Computed values

Within r²SCAN, a Bi–H defect pair (Bi_Si–H_i) in Si (silicon) (charge 0, C3v symmetry, local vibrational mode: the 2nd highest of 2, a bend or wag of H across its bond to Si, 2-fold degenerate) is found to have a change in harmonic wavenumber upon deuteration at the defect's H site of -226.8 1/cm and a harmonic H/D frequency ratio with the defect's H replaced by D of 1.397.